According to PBEsol, a film with its surfaces parallel to the (010) planes of Ag$_{2}$InSn (around 10 Å in thickness, indices relative to the ordered structure's axes, outermost In exchanged for Au) has a work function of 4.44 eV.
At the PBEsol level, nitrogen-site selenium (next to 4 Hf and 2 Zr) in tetragonal ordered Hf$_{0.5}$Zr$_{0.5}$N (P4/mmm, No. 123) (sublattice concentration 1/16) shows a substitution energy of 4.82 eV.
According to HSEsol, the (11-20) surface of anti-CdCl2-type Cs2O (R-3m) (8.2 Å film) has an ionization energy of 2.62 eV.
At the PET-OMat-S (machine-learned potential) level, orthorhombic TiSiO$_{4}$ (Pmc2$_{1}$, No. 26) shows a volume of 19.6 Å³/atom.
According to r2SCAN, tetragonal Y$_{2}$ScAlN$_{4}$ (I4/mmm, No. 139) has a hole mass (harmonic mean over directions) of 0.380 m_e.
According to Stillinger-Weber (force field), a (100)-oriented surface of tetragonal ordered Hg$_{0.8}$Zn$_{0.2}$Te (I-4m2, No. 119) (9.3 Å thick film) has a surface energy of 0.47 J/m2.
At the PBEsol level, a (001)-oriented surface of B1 InP (8.2 Å thick film) shows a density of states within about 0.2 eV of the Fermi level of 0.569 states/eV per atom.
At the PBEsol level, InGaAs2 (Cm) shows a lattice constant a of 7.192 Å, a lattice constant b of 4.152 Å, a lattice constant c of 7.220 Å, a density of 5.461 g/cm³, a mean distance to the nearest neighbour of 2.498 Å and a mean distance from As to its 4 nearest neighbours of 2.548 Å.
At the PBE level, cubic ordered PbSe$_{0.75}$S$_{0.25}$ (Pm-3m, No. 221) shows a density of 7.751 g/cm³, a mean distance to the nearest neighbour of 3.086 Å, a lattice constant a of 6.173 Å, a mean distance from S to its 6 nearest neighbours of 3.086 Å and a mean distance from Se to its 6 nearest neighbours of 3.086 Å.
At the LDA level, the (100) surface of TiNiGe2 (Pmn21) (3.9 Å film) (remark: doubtful: it includes the strain energy of another functional's geometry) shows a surface energy of 1.38 J/m2.
According to PBEsol, a (10-10)-oriented surface of hexagonal HfN (P6$_{3}$/mmc, No. 194) (5.4 Å thick film) has a mean distance to the nearest neighbour of 2.163 Å, a distance between the film's outermost nuclei of 3.994 Å and a shortest distance between two atoms of 2.143 Å.
According to PBEsol, orthorhombic ordered ZnSe$_{0.75}$Te$_{0.25}$ (Amm2, No. 38) has a volume of 23.8 Å³/atom.